DFT results

Pb3O2(TeO3) in Cmc2_1 by r2SCAN → heat of formation -1.24 eV per atom
PbGe4S5 in Amm2 by vdW-DF3-opt2 → heat of formation -0.34 eV per atom